First-principles data

Q: What does harmonic transition-state theory on optB88-vdW//rev-vdW-DF2 give for the elementary step CH3O* → HCHO* + H* on the Al/Cu-terminated θ-CuAl2(101) surface (remark: the same calculation in rev-vdW-DF2 missed its lab check on barriers)?
A: The base-10 logarithm of the forward reaction rate constant in s⁻¹ at 200 °C is -5.0, the base-10 logarithm of the forward reaction rate constant in s⁻¹ at 300 °C is -2.0, the base-10 logarithm of the forward reaction rate constant in s⁻¹ at 400 °C is 0.1 and the log10 kb (s⁻¹ per site, unit coverages) at 300 °C is 3.9.

Task: estimate the harmonic transition-state theory on rev-vdW-DF2 result for the reaction Al(N(CH3)2)3Cl* → Al(N(CH3)2)3* + Cl* on Al-terminated D023-ZrAl3(110) (remark: this method missed its lab check on barriers).
Answer: base-10 logarithm of the forward reaction rate constant in s⁻¹ at 200 °C 6.8, base-10 logarithm of the forward reaction rate constant in s⁻¹ at 300 °C 8.1, base-10 logarithm of the forward reaction rate constant in s⁻¹ at 400 °C 9.0 and log10 kb (s⁻¹ per site, unit coverages) at 300 °C 3.0

Task: estimate the harmonic transition-state theory on RPBE//rev-vdW-DF2 result for the reaction NH3* → NH2* + H* on Rh(211) precovered with 1.7 (EtCp) per nm² (1.78 nm² cell).
Answer: base-10 logarithm of the forward reaction rate constant in s⁻¹ at 200 °C 2.1, base-10 logarithm of the forward reaction rate constant in s⁻¹ at 300 °C 3.8, base-10 logarithm of the forward reaction rate constant in s⁻¹ at 400 °C 5.1 and log10 kb (s⁻¹ per site, unit coverages) at 300 °C 0.8

Q: What does harmonic transition-state theory on optB88-vdW//rev-vdW-DF2 give for the step MoF6* + Al* → MoF5* + AlF* on Mo(110) with a preadsorbed Al coverage of 14.3 nm⁻² (cell cross-section 1.12 nm^2) (remark: the same calculation in rev-vdW-DF2 missed its lab check on clean surfaces' barriers; an adsorbed state may be short-lived; the path may rise further; only an estimate, as no saddle converged; may be too fast, as any rise to the separated fragments isn't counted)?
A: The log10 of the site-normalized forward rate constant in s⁻¹ at unit coverages, 200 °C is 8.0, the log10 of the site-normalized forward rate constant in s⁻¹ at unit coverages, 300 °C is 8.6 and the log10 of the site-normalized forward rate constant in s⁻¹ at unit coverages, 400 °C is 9.1.

Task: estimate the harmonic transition-state theory on rev-vdW-DF2 result for the reaction CH3CH(CH3)NH* → CH3CH(CH3)N* + H* on Co/Si-terminated CoSi2(110) (remark: this method missed its lab check on barriers).
Answer: base-10 logarithm of the forward reaction rate constant in s⁻¹ at 200 °C 3.3, base-10 logarithm of the forward reaction rate constant in s⁻¹ at 300 °C 5.0, base-10 logarithm of the forward reaction rate constant in s⁻¹ at 400 °C 6.2 and log10 kb (s⁻¹ per site, unit coverages) at 300 °C 4.7

Task: estimate the harmonic transition-state theory on r²SCAN+rVV10//rev-vdW-DF2 result for the reaction Ru(EtCp)(dmpd)* → Ru(EtCp)* + dmpd* on Ru(10-15) precovered with 5.9 CO per nm² (1.69 nm² cell, dmpd: 2,4-dimethylpentadienyl) (remark: the same calculation in rev-vdW-DF2 missed its lab check on clean surfaces' barriers; the barrier may be too high, as the path starts above the reactants' lowest state; only an estimate, as no saddle converged; may be too fast, as any rise to the separated fragments isn't counted).
Answer: base-10 logarithm of the forward reaction rate constant in s⁻¹ at 200 °C 7.1, base-10 logarithm of the forward reaction rate constant in s⁻¹ at 300 °C 8.3 and base-10 logarithm of the forward reaction rate constant in s⁻¹ at 400 °C 9.1

Q: What does harmonic transition-state theory on r²SCAN+rVV10//rev-vdW-DF2 give for *CH2CHCCH → *CH2CHCC + *H on the Si/Ti-terminated Ti5Si3(0001) facet (remark: the same calculation in rev-vdW-DF2 missed its lab check on barriers; run without spin, with rev-vdW-DF2's change with spin added; the program warned about an electronic state)?
A: The base-10 logarithm of the forward reaction rate constant in s⁻¹ at 200 °C is -1.0, the base-10 logarithm of the forward reaction rate constant in s⁻¹ at 300 °C is 1.5, the base-10 logarithm of the forward reaction rate constant in s⁻¹ at 400 °C is 3.3, the log10 kb (s⁻¹ per site, unit coverages) at 300 °C is -3.5 and the log10 of the reactive sticking coefficient at 300 °C is 0.0.

Q: What does harmonic transition-state theory on optB88-vdW//rev-vdW-DF2 give for the reaction Al(CH3CH(CH2)CH3)2* + Ni(tmeda)Cl2* → Al(CH3CH(CH2)CH3)2Cl* + Ni(tmeda)Cl* on Al-terminated Ni2Al3(10-11) (tmeda: tetramethylethylenediamine) (remark: the same calculation in rev-vdW-DF2 missed its lab check on barriers; only an estimate, as no saddle converged)?
A: The log10 of the site-normalized forward rate constant in s⁻¹ at unit coverages, 200 °C is 0.2, the log10 of the site-normalized forward rate constant in s⁻¹ at unit coverages, 300 °C is 2.1, the log10 of the site-normalized forward rate constant in s⁻¹ at unit coverages, 400 °C is 3.4 and the log10 kb (s⁻¹ per site, unit coverages) at 300 °C is -2.4.

Task: estimate the harmonic transition-state theory on optB88-vdW//rev-vdW-DF2 result for the reaction Ir(CH2CHCH2)3* + O* → Ir(CH2CHCH2)2* + CH2CH(CH2)O* on Ir(211) precovered with 7.7 O per nm² (1.82 nm² cell) (remark: the same calculation in rev-vdW-DF2 missed its lab check on clean surfaces' barriers; the barrier may be too low, as DFT didn't follow the whole path; DFT didn't follow the whole path; may be too fast, as any rise to the separated fragments isn't counted).
Answer: log10 of the site-normalized forward rate constant in s⁻¹ at unit coverages, 200 °C -17.4, log10 of the site-normalized forward rate constant in s⁻¹ at unit coverages, 300 °C -12.0 and log10 of the site-normalized forward rate constant in s⁻¹ at unit coverages, 400 °C -8.2

Q: What does harmonic transition-state theory on RPBE//rev-vdW-DF2 give for the reaction Hf(N(CH3)2)3(Cp)* → Hf(N(CH3)2)3* + (Cp)* on Hf/N-terminated HfN(100) (remark: a much lower path may exist; only an estimate, as no saddle converged; the reactant is unbound in this method, so this means little)?
A: The base-10 logarithm of the forward reaction rate constant in s⁻¹ at 200 °C is 5.7, the base-10 logarithm of the forward reaction rate constant in s⁻¹ at 300 °C is 7.3 and the base-10 logarithm of the forward reaction rate constant in s⁻¹ at 400 °C is 8.4.

Task: estimate the harmonic transition-state theory on optB88-vdW//rev-vdW-DF2 result for the dissociation step Al(N(CH3)2)2Cl(ad) → Al(N(CH3)2)2(ad) + Cl(ad) on the Al/Ru-terminated RuAl(110) slab (remark: the same calculation in rev-vdW-DF2 missed its lab check on barriers).
Answer: base-10 logarithm of the forward reaction rate constant in s⁻¹ at 200 °C 8.5, base-10 logarithm of the forward reaction rate constant in s⁻¹ at 300 °C 9.4, base-10 logarithm of the forward reaction rate constant in s⁻¹ at 400 °C 9.9, log10 kb (s⁻¹ per site, unit coverages) at 300 °C 13.1 and log10 of the reactive sticking coefficient at 300 °C 0.0

Q: What does harmonic transition-state theory on rev-vdW-DF2 give for CNH2(ads) → NH2(ads) + C(ads) on Si-terminated Mo5Si3(110) (remark: this method missed its lab check on barriers)?
A: The base-10 logarithm of the forward reaction rate constant in s⁻¹ at 200 °C is -5.9, the base-10 logarithm of the forward reaction rate constant in s⁻¹ at 300 °C is -2.6, the base-10 logarithm of the forward reaction rate constant in s⁻¹ at 400 °C is -0.3 and the log10 kb (s⁻¹ per site, unit coverages) at 300 °C is -1.9.

Task: estimate the harmonic transition-state theory on RPBE//rev-vdW-DF2 result for the reaction Hf(CH3)(Cp)* → Hf(Cp)* + CH3* on Si-terminated HfSi(210) (axes b < c < a).
Answer: base-10 logarithm of the forward reaction rate constant in s⁻¹ at 200 °C -1.5, base-10 logarithm of the forward reaction rate constant in s⁻¹ at 300 °C 1.0, base-10 logarithm of the forward reaction rate constant in s⁻¹ at 400 °C 2.8 and log10 kb (s⁻¹ per site, unit coverages) at 300 °C 10.6

Task: estimate the harmonic transition-state theory on rev-vdW-DF2 result for the splitting of surface-bound Si2Cl6 into adsorbed SiCl2SiCl3 and one chlorine adatom on the silicon-terminated (112) face of tetragonal MoSi2 precovered with 4.8 iodine atoms per square nanometer (cell cross-section 1.24 nm^2) (remark: this method missed its lab check on clean surfaces' barriers; the barrier may be too high, as the path starts above the reactants' lowest state; the surface itself rearranges; the layer rearranges into a higher form than its reference, and a lower one may exist; may be too fast, as any rise to the separated fragments isn't counted).
Answer: base-10 logarithm of the forward reaction rate constant in s⁻¹ at 200 °C -8.2, base-10 logarithm of the forward reaction rate constant in s⁻¹ at 300 °C -4.7, base-10 logarithm of the forward reaction rate constant in s⁻¹ at 400 °C -2.3 and log₁₀ of the reaction probability per gas-surface collision at 300 °C, without blocking by the layer -18.7

Q: What does harmonic transition-state theory on optB88-vdW//rev-vdW-DF2 give for the reaction Al(CH3)* → Al* + CH3* on Al-terminated Al3Ta(110) precovered with 17.2 Al per nm² (cell cross-section 1.4 nm^2) (remark: the same calculation in rev-vdW-DF2 missed its lab check on clean surfaces' barriers; the saddle has no imaginary mode on a rigid slab)?
A: The base-10 logarithm of the forward reaction rate constant in s⁻¹ at 200 °C is 4.1, the base-10 logarithm of the forward reaction rate constant in s⁻¹ at 300 °C is 5.4 and the base-10 logarithm of the forward reaction rate constant in s⁻¹ at 400 °C is 6.3.

Task: estimate the harmonic transition-state theory on optB88-vdW//rev-vdW-DF2 result for SiF3* dissociation to SiF2* + F* at the (111) surface of platinum (remark: the same calculation in rev-vdW-DF2 missed its lab check on barriers).
Answer: base-10 logarithm of the forward reaction rate constant in s⁻¹ at 200 °C -6.2, base-10 logarithm of the forward reaction rate constant in s⁻¹ at 300 °C -2.9, base-10 logarithm of the forward reaction rate constant in s⁻¹ at 400 °C -0.6 and log10 kb (s⁻¹ per site, unit coverages) at 300 °C 10.7

Q: What does harmonic transition-state theory on optB88-vdW//rev-vdW-DF2 give for the reaction TiBr4* → TiBr3* + Br* on Al-terminated γ-TiAl(110) precovered with 8.8 H per nm² (cell cross-section 1.37 nm^2) (remark: the same calculation in rev-vdW-DF2 missed its lab check on clean surfaces' barriers; may be too fast, as any rise to the separated fragments isn't counted)?
A: The base-10 logarithm of the forward reaction rate constant in s⁻¹ at 200 °C is 9.5, the base-10 logarithm of the forward reaction rate constant in s⁻¹ at 300 °C is 10.1, the base-10 logarithm of the forward reaction rate constant in s⁻¹ at 400 °C is 10.5 and the log₁₀ of the reaction probability per gas-surface collision at 300 °C, without blocking by the layer is 0.0.

Q: What does harmonic transition-state theory on RPBE//rev-vdW-DF2 give for the dissociation of adsorbed SiH3SiH2 into adsorbed SiH3 and SiH2 on the Ru/Si-terminated (110) surface of CsCl-structured RuSi bearing 8.2 Si atoms per nm² (cell cross-section 0.97 nm^2) (remark: the surface itself rearranges; an adsorbed state may be short-lived)?
A: The base-10 logarithm of the forward reaction rate constant in s⁻¹ at 200 °C is 5.0, the base-10 logarithm of the forward reaction rate constant in s⁻¹ at 300 °C is 6.1 and the base-10 logarithm of the forward reaction rate constant in s⁻¹ at 400 °C is 6.8.

Task: estimate the harmonic transition-state theory on optB88-vdW//rev-vdW-DF2 result for H transfer from adsorbed CH3NC to the Si/Ti-terminated C54-TiSi2(131) surface (unit cell with a < b < c) to give CH2NC* and H* (remark: the same calculation in rev-vdW-DF2 missed its lab check on barriers).
Answer: base-10 logarithm of the forward reaction rate constant in s⁻¹ at 200 °C 4.1, base-10 logarithm of the forward reaction rate constant in s⁻¹ at 300 °C 5.5, base-10 logarithm of the forward reaction rate constant in s⁻¹ at 400 °C 6.5 and log10 kb (s⁻¹ per site, unit coverages) at 300 °C 9.1

Q: What does harmonic transition-state theory on optB88-vdW//rev-vdW-DF2 give for dissociation of adsorbed Si3H8 into SiH3SiHSiH3* and H* on Ni-terminated δ-Ni2Si(100) (lattice parameters b < a < c) bearing 5.7 Cl atoms per nm² (cell cross-section 1.05 nm^2) (remark: the same calculation in rev-vdW-DF2 missed its lab check on clean surfaces' barriers; an adsorbed state may be short-lived; it may split as it lands)?
A: The base-10 logarithm of the forward reaction rate constant in s⁻¹ at 200 °C is 8.7, the base-10 logarithm of the forward reaction rate constant in s⁻¹ at 300 °C is 9.3 and the base-10 logarithm of the forward reaction rate constant in s⁻¹ at 400 °C is 9.8.

Q: What does harmonic transition-state theory on r²SCAN+rVV10//rev-vdW-DF2 give for the reaction SiH3CH3* → CH3* + SiH3* on Ni/Si-terminated NiSi(010) (axes b < a < c) (remark: the same calculation in rev-vdW-DF2 missed its lab check on barriers)?
A: The base-10 logarithm of the forward reaction rate constant in s⁻¹ at 200 °C is 4.1, the base-10 logarithm of the forward reaction rate constant in s⁻¹ at 300 °C is 5.5, the base-10 logarithm of the forward reaction rate constant in s⁻¹ at 400 °C is 6.5 and the log10 of the reactive sticking coefficient at 300 °C is -1.9.

Task: estimate the harmonic transition-state theory on optB88-vdW//rev-vdW-DF2 result for the reaction Me-amd* + HI* → HMe-amd* + I* on Cu(111) (HMe-amd: N,N'-dimethylacetamidine, Me-amd: N,N'-dimethylacetamidinate) (remark: the same calculation in rev-vdW-DF2 missed its lab check on barriers; no saddle, as the path falls straight to the products).
Answer: log10 of the site-normalized forward rate constant in s⁻¹ at unit coverages, 300 °C 12.7, log10 of the site-normalized forward rate constant in s⁻¹ at unit coverages, 400 °C 12.6 and log10 kb (s⁻¹ per site, unit coverages) at 300 °C 0.9

Task: estimate the harmonic transition-state theory on optB88-vdW//rev-vdW-DF2 result for the reaction Ta(cyclo[CCHCHCHCH])(Cp)* → Ta(Cp)* + cyclo[CCHCHCHCH]* on N-terminated ε-TaN(10-11) (remark: the same calculation in rev-vdW-DF2 missed its lab check on barriers; an adsorbate's ring lies on the surface, and has nearly left its metal; a much lower path may exist).
Answer: base-10 logarithm of the forward reaction rate constant in s⁻¹ at 200 °C -3.1, base-10 logarithm of the forward reaction rate constant in s⁻¹ at 300 °C -0.2 and base-10 logarithm of the forward reaction rate constant in s⁻¹ at 400 °C 1.9

Q: What does harmonic transition-state theory on rev-vdW-DF2 give for the reaction Al(iPr-amd)I* → AlI* + iPr-amd* on Al/Cu-terminated η2-CuAl(001) (axes b < c < a) (iPr-amd: N,N'-diisopropylacetamidinate) (remark: this method missed its lab check on barriers)?
A: The base-10 logarithm of the forward reaction rate constant in s⁻¹ at 200 °C is 1.9, the base-10 logarithm of the forward reaction rate constant in s⁻¹ at 300 °C is 4.1, the base-10 logarithm of the forward reaction rate constant in s⁻¹ at 400 °C is 5.6 and the log10 kb (s⁻¹ per site, unit coverages) at 300 °C is 4.0.

Q: What does harmonic transition-state theory on rev-vdW-DF2 give for the reaction SiFN(CH3)2* → SiN(CH3)2* + F* on Si-terminated ZrSi2(021) (axes c < a < b) (remark: this method missed its lab check on barriers; the barrier may be too low, as DFT didn't follow the whole path)?
A: The base-10 logarithm of the forward reaction rate constant in s⁻¹ at 200 °C is 8.2, the base-10 logarithm of the forward reaction rate constant in s⁻¹ at 300 °C is 9.1, the base-10 logarithm of the forward reaction rate constant in s⁻¹ at 400 °C is 9.7 and the log10 kb (s⁻¹ per site, unit coverages) at 300 °C is 5.4.

Task: estimate the harmonic transition-state theory on optB88-vdW//rev-vdW-DF2 result for the reaction Ni(Cp)* → Ni(cyclo[CCHCHCHCH])* + H* on Al-terminated NiAl(100) (remark: the same calculation in rev-vdW-DF2 missed its lab check on barriers).
Answer: base-10 logarithm of the forward reaction rate constant in s⁻¹ at 200 °C -1.2, base-10 logarithm of the forward reaction rate constant in s⁻¹ at 300 °C 1.2, base-10 logarithm of the forward reaction rate constant in s⁻¹ at 400 °C 2.9 and log10 kb (s⁻¹ per site, unit coverages) at 300 °C 0.6